{"formula": "tetragonal Sr2CuGaO3S", "sg": "#129", "xc": "r²SCAN", "average net Bader charge per Sr atom [e]": 1.57, "average net Bader charge per Cu atom [e]": 0.43, "average net Bader charge per Ga atom [e]": 1.90, "average net Bader charge per O atom [e]": -1.43, "average net Bader charge per S atom [e]": -1.18}
{"formula": "monoclinic C18H30O24Zn3", "sg": "#5", "xc": "r²SCAN+rVV10", "average net Bader charge per Zn atom [e]": 1.45, "average net Bader charge per H atom [e]": 0.53, "average net Bader charge per C atom [e]": 0.56, "average net Bader charge per O atom [e]": -1.26}
{"formula": "monoclinic UPu2F8", "sg": "#12", "xc": "r²SCAN+U", "average net Bader charge per U atom [e]": 2.40, "average net Bader charge per Pu atom [e]": 2.05, "average net Bader charge per F atom [e]": -0.81}
{"formula": "hexagonal HfTa6Sn6", "sg": "#191", "xc": "r²SCAN", "average net Bader charge per Hf atom [e]": 1.41, "average net Bader charge per Ta atom [e]": 0.45, "average net Bader charge per Sn atom [e]": -0.68}
{"formula": "tetragonal Zr6CON", "sg": "#102", "xc": "r²SCAN", "average net Bader charge per Zr atom [e]": 0.99, "average net Bader charge per C atom [e]": -2.40, "average net Bader charge per O atom [e]": -1.52, "average net Bader charge per N atom [e]": -2.01}
{"formula": "tetragonal Sc2Pt9Bi", "sg": "#123", "xc": "r²SCAN", "average net Bader charge per Sc atom [e]": 1.73, "average net Bader charge per Pt atom [e]": -0.50, "average net Bader charge per Bi atom [e]": 1.03}
{"formula": "CaCu2In3", "sg": "P6/mmm", "xc": "r²SCAN", "average net Bader charge per Ca atom [e]": 1.41, "average net Bader charge per Cu atom [e]": -0.39, "average net Bader charge per In atom [e]": -0.21}
{"formula": "orthorhombic VF4", "sg": "#58", "xc": "r²SCAN+U+rVV10", "average net Bader charge per V atom [e]": 2.43, "average net Bader charge per F atom [e]": -0.61}
{"formula": "cubic Cs2AgCeBr6", "sg": "#225", "xc": "r²SCAN+U", "average net Bader charge per Cs atom [e]": 0.89, "average net Bader charge per Ag atom [e]": 0.57, "average net Bader charge per Ce atom [e]": 1.95, "average net Bader charge per Br atom [e]": -0.71}
{"formula": "tetragonal Rb4TlSbCl12", "sg": "#123", "xc": "r²SCAN+rVV10", "average net Bader charge per Rb atom [e]": 0.88, "average net Bader charge per Tl atom [e]": 1.37, "average net Bader charge per Sb atom [e]": 2.33, "average net Bader charge per Cl atom [e]": -0.60}
{"formula": "monoclinic Mg6Ag5Zn", "sg": "#10", "xc": "r²SCAN", "average net Bader charge per Mg atom [e]": 1.55, "average net Bader charge per Ag atom [e]": -1.59, "average net Bader charge per Zn atom [e]": -1.34}
{"formula": "monoclinic EuZn2Sn2", "sg": "#11", "xc": "r²SCAN", "average net Bader charge per Eu atom [e]": 1.32, "average net Bader charge per Zn atom [e]": -0.12, "average net Bader charge per Sn atom [e]": -0.54}
{"formula": "Ba5YTe6", "sg": "C2/m", "xc": "r²SCAN+rVV10", "average net Bader charge per Ba atom [e]": 1.35, "average net Bader charge per Y atom [e]": 1.85, "average net Bader charge per Te atom [e]": -1.44}
{"formula": "CsRb2PaCl8", "sg": "P2/m", "xc": "r²SCAN+rVV10", "average net Bader charge per Cs atom [e]": 0.87, "average net Bader charge per Rb atom [e]": 0.87, "average net Bader charge per Pa atom [e]": 2.67, "average net Bader charge per Cl atom [e]": -0.66}
{"formula": "ZrNb2Ga2", "sg": "P4/mbm", "xc": "r²SCAN", "average net Bader charge per Zr atom [e]": 1.16, "average net Bader charge per Nb atom [e]": 0.52, "average net Bader charge per Ga atom [e]": -1.09}
{"formula": "orthorhombic K2AmF6", "sg": "#71", "xc": "r²SCAN", "average net Bader charge per K atom [e]": 0.90, "average net Bader charge per Am atom [e]": 2.68, "average net Bader charge per F atom [e]": -0.75}
{"formula": "triclinic LiPuO2(PO4)", "sg": "#2", "xc": "r²SCAN+U", "average net Bader charge per Li atom [e]": 0.92, "average net Bader charge per Pu atom [e]": 2.83, "average net Bader charge per P atom [e]": 3.88, "average net Bader charge per O atom [e]": -1.27}
{"formula": "monoclinic GaAl2Te3", "sg": "#12", "xc": "r²SCAN+rVV10", "average net Bader charge per Ga atom [e]": 0.03, "average net Bader charge per Te atom [e]": -1.08}
{"formula": "triclinic Li2FeV(PO4)2F2", "sg": "#2", "xc": "r²SCAN+U", "average net Bader charge per Li atom [e]": 0.92, "average net Bader charge per Fe atom [e]": 2.10, "average net Bader charge per V atom [e]": 2.07, "average net Bader charge per P atom [e]": 3.89, "average net Bader charge per O atom [e]": -1.53, "average net Bader charge per F atom [e]": -0.79}
{"formula": "orthorhombic Sr3Ga3Al2", "sg": "#63", "xc": "r²SCAN", "average net Bader charge per Sr atom [e]": 1.28, "average net Bader charge per Ga atom [e]": -1.40, "average net Bader charge per Al atom [e]": 0.17}
{"formula": "YSc3Rh", "sg": "Pmmn", "xc": "r²SCAN", "average net Bader charge per Y atom [e]": 1.06, "average net Bader charge per Sc atom [e]": 0.71, "average net Bader charge per Rh atom [e]": -3.19}
{"formula": "tetragonal CsPaV2O7", "sg": "#123", "xc": "r²SCAN", "average net Bader charge per Cs atom [e]": 0.90, "average net Bader charge per Pa atom [e]": 2.93, "average net Bader charge per V atom [e]": 2.15, "average net Bader charge per O atom [e]": -1.16}
{"formula": "Zr6CuC4", "sg": "Cmcm", "xc": "r²SCAN", "average net Bader charge per Zr atom [e]": 1.71, "average net Bader charge per Cu atom [e]": -1.79, "average net Bader charge per C atom [e]": -2.11}
{"formula": "Sc4AsSeS2", "sg": "P2/m", "xc": "r²SCAN", "average net Bader charge per Sc atom [e]": 1.63, "average net Bader charge per As atom [e]": -1.80, "average net Bader charge per Se atom [e]": -1.45, "average net Bader charge per S atom [e]": -1.64}
{"formula": "Ti3Cu2Zn3", "sg": "Immm", "xc": "r²SCAN", "average net Bader charge per Ti atom [e]": 1.09, "average net Bader charge per Cu atom [e]": -0.62, "average net Bader charge per Zn atom [e]": -0.68}
{"formula": "hexagonal ThIrGa", "sg": "#189", "xc": "r²SCAN", "average net Bader charge per Th atom [e]": 1.72, "average net Bader charge per Ir atom [e]": -1.77, "average net Bader charge per Ga atom [e]": 0.05}
{"formula": "orthorhombic Ba2NiUS5", "sg": "#36", "xc": "r²SCAN+rVV10", "average net Bader charge per Ba atom [e]": 1.48, "average net Bader charge per Ni atom [e]": 0.69, "average net Bader charge per U atom [e]": 2.09, "average net Bader charge per S atom [e]": -1.15}
{"formula": "monoclinic In5Ga2Bi5", "sg": "#12", "xc": "r²SCAN+rVV10", "average net Bader charge per In atom [e]": 0.18, "average net Bader charge per Ga atom [e]": 0.05, "average net Bader charge per Bi atom [e]": -0.20}
{"formula": "MoO(P2O7)", "sg": "C2/m", "xc": "r²SCAN+rVV10", "average net Bader charge per Mo atom [e]": 2.95, "average net Bader charge per P atom [e]": 3.90, "average net Bader charge per O atom [e]": -1.34}
{"formula": "hexagonal Ba2Sr3Ga5Sn", "sg": "#187", "xc": "r²SCAN", "average net Bader charge per Ba atom [e]": 1.10, "average net Bader charge per Sr atom [e]": 1.28, "average net Bader charge per Ga atom [e]": -0.74, "average net Bader charge per Sn atom [e]": -2.31}
{"formula": "tetragonal K2AgNiBr6", "sg": "#87", "xc": "r²SCAN+U+rVV10", "average net Bader charge per K atom [e]": 0.87, "average net Bader charge per Ag atom [e]": 0.65, "average net Bader charge per Ni atom [e]": 0.99, "average net Bader charge per Br atom [e]": -0.56}
{"formula": "monoclinic Y4RhTe2Se", "sg": "#10", "xc": "r²SCAN+rVV10", "average net Bader charge per Y atom [e]": 1.70, "average net Bader charge per Rh atom [e]": -2.39, "average net Bader charge per Te atom [e]": -1.42, "average net Bader charge per Se atom [e]": -1.56}